DFT results

Compound  System  Functional  Shortest aluminum bond at the most stable domain-wall position [angstrom]  Bader charge of Al at its most stable site at the domain wall [e]  Shortest Al bond length in the preferred domain [angstrom]  Q$_{B}$(Al), lower-energy domain [e]
aluminum replacing hafnium paired with a vacancy of oxygen at the 180-degree domain wall on (010) in polar orthorhombic (Pca21) Hf$_{0.5}$Zr$_{0.5}$O$_{2}$  with the tetragonal pattern reversed and the polar layers in register, which is locally Pbca, cations ordered in planes that alternate along c, charge +1, defect at (0, 0, 0) and (0.25, -0.25, -0.25) of the non-polar parent's cell, 3-fold O site, one defect per 53 Å² of wall  r2SCAN+rVV10  1.91  2.59  1.91  2.59
aluminum replacing hafnium paired with a vacancy of oxygen at the 180-degree domain wall on (110) in polar orthorhombic (Pca21) HfO$_{2}$  with the tetragonal pattern reversed and the polar layers in register, charge +1, defect at (0, 0, 0) and (0.25, -0.25, 0.25) of the non-polar parent's cell, 3-fold O site, one defect per 73 Å² of wall  r2SCAN+rVV10  1.83  2.59  1.83  2.59
Al substituting for Zn at the 180° domain wall on (10-10) in wurtzite ZnO  zigzag IDB* wall, defect charge q = +1, A$_{wall}$ = 101 Å² per defect  r2SCAN+rVV10  1.78  2.56  1.79  2.56